| formula | space group | case | functional | remark | result |
|---|---|---|---|---|---|
| orthorhombic V₄O₉ | No. 62 | under uniaxial strain of +1.5% in the [010] direction | DFT-r2SCAN | - | spin polarisation near the Fermi level 94.07 %; largest local spin magnetic moment μ_spin 0.989 Bohr magnetons; E_strain 2.231 meV atom⁻¹; σ (uniaxial, tension positive) 4.173 GPa |
| hexagonal NdCuPb | No. 194 | - | DFT-PBEsol | not the ground state | spin polarisation near the Fermi level 79.95 %; largest local spin magnetic moment μ_spin 3.107 Bohr magnetons |